DFT results

Formula, Case, Method, Remark, Result
amorphous InGaZnO4, "In atom (neighbours O at 2.08, 2.10, 2.13, 2.23 and 2.27 Å; nearest metal Ga at 3.04 Å; 2.17 Å from the defect) at an O vacancy (charge +1; the missing O was bonded to 3 In and 1 Zn; nearest metals Zn at 1.8 Å, In at 2.2 Å, In at 2.4 Å, In at 2.5 Å and Zn at 3.0 Å)", r2SCAN meta-GGA, a learned potential made the glass; this form is never the stable one in HSE06, s-orbital spin population in the atom's PAW sphere 0.022 electrons; n_p↑ − n_p↓ within the atomic PAW sphere 0.029 electrons; local d spin magnetization in the PAW sphere 0.015 electrons
amorphous 5:1:6 indium-gallium-zinc oxide, "O atom (neighbours Zn at 2.03 Å (which has 4 O), Zn at 2.08 Å (4 O), In at 2.25 Å (5 O), In at 2.26 Å (6 O); 2.56 Å from the defect) at interstitial H (charge 0; as H on metal; nearest metals Zn at 1.7 Å, Zn at 2.0 Å, Zn at 2.5 Å, In at 2.6 Å and Zn at 3.0 Å)", HSE06 on r2SCAN geometries, a learned potential made the glass; the structure isn't a minimum in HSE06; this form is never the stable one in HSE06, s-orbital spin population in the atom's PAW sphere 0.003 electrons; n_p↑ − n_p↓ within the atomic PAW sphere 0.072 electrons
amorphous 2:3:1 indium-gallium-zinc oxide, "In atom (neighbours O at 2.13, 2.16, 2.16 and 2.25 Å; nearest metal In at 3.29 Å; 2.28 Å from the defect) with the most spin in its sphere at an O vacancy (charge +1; the missing O was bonded to 2 In and 1 Ga; nearest metals In at 2.3 Å, In at 2.4 Å, Ga at 2.9 Å, In at 3.0 Å and Zn at 3.4 Å)", LAK on r2SCAN geometries, a learned potential made the glass; it may ionize in a larger cell; this form is never the stable one in HSE06, s-orbital spin population in the atom's PAW sphere 0.197 electrons; n_p↑ − n_p↓ within the atomic PAW sphere 0.062 electrons; local d spin magnetization in the PAW sphere -0.006 electrons